Calculated properties

Formula	Space group	Case	Theory	Result	experimental value
ordered TaMo0.5W0.5C	P3m1	-	MACE-MPA-0 (machine-learned potential)	compression modulus 268 GPa	-
NaAlO2	I-42d	-	DFT (r2SCAN)	cell volume per atom 12.1 A^3/atom	-
Br6Ge2Pb	C2/m	-	PET-MAD-S 1.6 (machine-learned potential)	cell volume per atom 46.8 A^3/atom	-
CaCd7O8	P3m1	-	DFT (r2SCAN)	calculated Eg 0.64 eV	-
CoNiZr2	P21/m	+0.5% (001) biaxial strain	DFT (r2SCAN)	maximum distance from Co to its first-shell neighbors 2.803 angstrom; strain along the (001) plane normal -0.696 %	-
Sn2Sc2S5	P-3m1	-	rVV10	elastic modulus C33 59.34 GPa; elastic modulus C44 12.36 GPa; VRH Poisson's ratio 0.306	-
HfO4Sn	Cmmm	-1.5% (001) biaxial strain	DFT (LDA)	calculated Eg (direct) 2.210 eV	-
YTa3Al8	R3m	-	DFT-PBEsol	E_f -0.23 eV atom⁻¹	-
FeGeN2	P63/mmc	-	DFT (r2SCAN)	E_f 0.30 eV atom⁻¹	-
CaPbSnTe3	Imm2	-	hybrid DFT (HSE06)	ρ 6.220 g/cm3; average nearest-neighbour interatomic distance 3.194 angstrom; average distance from Pb to its 6 nearest neighbors 3.244 angstrom; average distance from Sn to its 6 nearest neighbors 3.204 angstrom	-
ordered Na0.25Li0.5K0.25I	I-42m	-	DFT-PBEsol	polycrystalline shear modulus in the Voigt-Reuss-Hill approximation 1.07 GPa; Hill-averaged Young's modulus 3.11 GPa; elastic modulus C11 13.80 GPa; elastic modulus C12 10.92 GPa; elastic modulus C13 11.75 GPa	-
MoNi2Al	P4/mmm	+3% shear strain between [110] and [001]	WC	density of states within about 0.2 eV of the Fermi energy 0.779 states/eV per atom; average vF 3.794 10⁵ m/s	-
AgGa2LiS4	I-4	-	r2SCAN+D3(BJ)-ATM	lowest q = 0 optical phonon frequency ν_opt (minus sign if imaginary) 61.57 cm⁻¹; mean clamped-ion dielectric constant 5.364; directionally averaged long-wavelength refractive index 2.316; ne − no -0.005	-
ordered In0.75Ga0.25S	R3m	-	HSE06+D3(BJ)	E_f -0.72 eV atom⁻¹	-
TaRuN	P4/nmm	-	r2SCAN+rVV10	density of states within about 0.4 eV of the Fermi energy 0.568 states/eV per atom	-
Al4CO4	Cmc21	+2.25% uniaxial strain along [001]	HSE06+BSE	RI at 589 nm (incl. excitons) 1.912	unstrained Al4CO4 (orthorhombic): refractive index = 1.985 (at 589 nm, least principal value)